Simulation summary

## Ni
DFT (PBEsol) results
B0: 227 GPa
expt.: bulk modulus = 177 GPa (fcc)

## TaPt₇ [I4/mmm]
GFN1-xTB (tight binding) results
B0: 201 GPa

## LaPdAl₅ [P4/mmm]
DFT (r2SCAN) results
B0: 85 GPa

## ζ-Ta4C3 [R-3m]
SevenNet-l3i5 (machine-learned potential) results
B0: 277 GPa